According to DFT-PBEsol, K2 Te3 in No. 62 (+2.4% [010]/[001] shear strain) has a mean distance to the nearest neighbour of 3.096 Å, a shortest distance from K to its first shell of neighbours of 3.459 Å and a longest distance from K to its first shell of neighbours of 3.945 Å.